Compound, Space group, Case, Functional, Result
N8Te6, Fm-3m, NSP calculation, r2SCAN+rVV10, density 5.06 g/cm³; cohesive energy 2.77 eV/atom
La3Pd4Ga7, C2/m, -, r2SCAN+rVV10, density 8.13 g/cm³; energy above competing phases 60 meV/atom; cohesive energy 4.49 eV/atom; states at Fermi level 0.45 per eV per atom